Calculated properties

[r2SCAN meta-GGA] CdBeSe2 (Pna21), absolute temperature 300 K: κ_ph = 6.6 W/mK, isotopically pure κ_ph = 6.8 W/mK, κ_L at 100 nm grain size = 2.6 W/mK, phonon thermal diffusivity = 4.0 mm²/s, C_V/V = 1.66 MJ/(m³ K), heat-capacity-weighted anharmonic linewidth-to-frequency ratio in percent = 0.95
[r2SCAN meta-GGA] Sr2YNbO6 (P21/c), at 300 K: κ_ph = 2.8 W/mK, isotopically pure κ_ph = 2.8 W/mK, κ_L at 100 nm grain size = 2.2 W/mK, phonon thermal diffusivity = 1.2 mm²/s, C_V/V = 2.41 MJ/(m³ K), heat-capacity-weighted anharmonic linewidth-to-frequency ratio in percent = 3.5
[r2SCAN+rVV10] Sr3AlP3 (Cmce), absolute temperature 600 K: κ_ph = 1.4 W/mK, isotopically pure κ_ph = 1.4 W/mK, κ_L at 100 nm grain size = 1.0 W/mK, phonon thermal diffusivity = 0.88 mm²/s, C_V/V = 1.53 MJ/(m³ K), heat-capacity-weighted anharmonic linewidth-to-frequency ratio in percent = 4.5
[r2SCAN+U] manganese orthostannate (Mn2SnO4) (Imma), absolute temperature 600 K: κ_ph = 6.3 W/mK, isotopically pure κ_ph = 6.3 W/mK, κ_L at 100 nm grain size = 4.1 W/mK, phonon thermal diffusivity = 2.0 mm²/s, C_V/V = 3.09 MJ/(m³ K), heat-capacity-weighted anharmonic linewidth-to-frequency ratio in percent = 3.9
[r2SCAN meta-GGA] niobium pentoxide (Nb2O5) (P212121), absolute temperature 600 K: κ_ph = 1.7 W/mK, isotopically pure κ_ph = 1.7 W/mK, κ_L at 100 nm grain size = 1.6 W/mK, phonon thermal diffusivity = 0.67 mm²/s, C_V/V = 2.59 MJ/(m³ K), heat-capacity-weighted anharmonic linewidth-to-frequency ratio in percent = 6.1
[r2SCAN meta-GGA] Mg2PdO4 (Cmmm), at 600 K: κ_ph = 12 W/mK, isotopically pure κ_ph = 12 W/mK, κ_L at 100 nm grain size = 8.9 W/mK, phonon thermal diffusivity = 3.3 mm²/s, C_V/V = 3.52 MJ/(m³ K), heat-capacity-weighted anharmonic linewidth-to-frequency ratio in percent = 2.5
[r2SCAN meta-GGA] Cu2ZnSnSeS3 (P1), absolute temperature 300 K: κ_ph = 7.9 W/mK, isotopically pure κ_ph = 8.0 W/mK, κ_L at 100 nm grain size = 3.1 W/mK, phonon thermal diffusivity = 4.2 mm²/s, C_V/V = 1.86 MJ/(m³ K), heat-capacity-weighted anharmonic linewidth-to-frequency ratio in percent = 2.4
[r2SCAN meta-GGA] SrBiSbO6 (P-31c), absolute temperature 300 K: κ_L along a = 8.2 W/mK, κ_lat (b axis) = 8.2 W/mK, lattice part of the thermal conductivity along c = 3.5 W/mK
[r2SCAN meta-GGA] Cu2Cr3SnS8 (R-3m), at 600 K (remark: metallic, and in good metals electrons carry most of the heat; the lattice part leaves out scattering by electrons, so may be too high): κ_L along a = 5.7 W/mK, κ_lat (b axis) = 5.7 W/mK, lattice part of the thermal conductivity along c = 5.8 W/mK
[r2SCAN+U] olivine-type cobalt(III) phosphate, absolute temperature 300 K: κ_L along a = 6.8 W/mK, κ_lat (b axis) = 6.2 W/mK, lattice part of the thermal conductivity along c = 7.2 W/mK
[r2SCAN meta-GGA] Ca2P2Se6 (P21/c), absolute temperature 600 K: κ_ph = 0.54 W/mK, isotopically pure κ_ph = 0.54 W/mK, κ_L at 100 nm grain size = 0.49 W/mK, phonon thermal diffusivity = 0.34 mm²/s, C_V/V = 1.60 MJ/(m³ K), heat-capacity-weighted anharmonic linewidth-to-frequency ratio in percent = 7.1
[r2SCAN meta-GGA] cupric oxide (CuO) (I4/m), absolute temperature 300 K: κ_ph = 26 W/mK, isotopically pure κ_ph = 26 W/mK, κ_L at 100 nm grain size = 13 W/mK, phonon thermal diffusivity = 8.8 mm²/s, C_V/V = 2.96 MJ/(m³ K), heat-capacity-weighted anharmonic linewidth-to-frequency ratio in percent = 0.99; vs expt.: CuO (C2/c): thermal conductivity 17.65 W/(m K) (300 K)